Calculations on MgRuAs in P-62m with DFT-PBEsol yield an elastic constant C33 of 167.5 GPa, an elastic constant C44 of 59.66 GPa, a VRH Poisson's ratio of 0.321, a v_L (polycrystal) of 5.570 km s⁻¹, a shear sound speed (polycrystalline) of 2.859 km s⁻¹ and a Debye temperature derived from elastic moduli of 383.3 K. With DFT-PBEsol, we obtain for WTiRh6 in P-6m2 an elastic constant C33 of 556.1 GPa, an elastic constant C44 of 128.0 GPa, a VRH Poisson's ratio of 0.278, a v_L (polycrystal) of 6.214 km s⁻¹, a shear sound speed (polycrystalline) of 3.449 km s⁻¹ and a Debye temperature derived from elastic moduli of 477.0 K. Calculations on Al4Ga2Sb5As in R3 with DFT-PBEsol yield an elastic constant C33 of 117.7 GPa, an elastic constant C44 of 24.54 GPa, a highest Γ-point phonon frequency of the simulation cell of 323.4 cm-1, a mixing energy relative to Al2GaSb3 and Al2GaAs3 in the R3 structure of 1.659 meV per atom, a VRH Poisson's ratio of 0.268 and a calculated Vickers hardness (empirical relation) of 4.635 GPa. Calculations on In4GaN5 in R-3m with DFT-HSE06 yield an elastic constant C33 of 404.5 GPa, an elastic constant C44 of 104.1 GPa, a VRH Poisson's ratio of 0.285, a v_L (polycrystal) of 6.302 km s⁻¹, a shear sound speed (polycrystalline) of 3.454 km s⁻¹ and a Debye temperature derived from elastic moduli of 503.0 K. Calculations on TaMoN2 in P-6 with DFT-PBEsol yield an elastic constant C33 of 658.3 GPa, an elastic constant C44 of 135.0 GPa, a VRH Poisson's ratio of 0.327, a v_L (polycrystal) of 6.517 km s⁻¹, a shear sound speed (polycrystalline) of 3.303 km s⁻¹ and a Debye temperature derived from elastic moduli of 496.4 K. With DFT-PBEsol, we obtain for CsIF6 in R-3m an elastic constant C33 of 20.32 GPa, an elastic constant C44 of 3.17 GPa, a VRH Poisson's ratio of 0.302, a v_L (polycrystal) of 2.214 km s⁻¹, a shear sound speed (polycrystalline) of 1.179 km s⁻¹ and a Debye temperature derived from elastic moduli of 144.0 K. With rVV10, we obtain for C5Bi4 in R3c an elastic constant C33 of 39.45 GPa, an elastic constant C44 of 18.16 GPa and a VRH Poisson's ratio of 0.377. With DFT-PBEsol, we obtain for Ta5NbC6 in P-62m an elastic constant C33 of 546.0 GPa, an elastic constant C44 of 143.6 GPa, a highest Γ-point phonon frequency of the simulation cell of 818.2 cm-1, a VRH Poisson's ratio of 0.364, a v_L (polycrystal) of 5.587 km s⁻¹ and a shear sound speed (polycrystalline) of 2.586 km s⁻¹.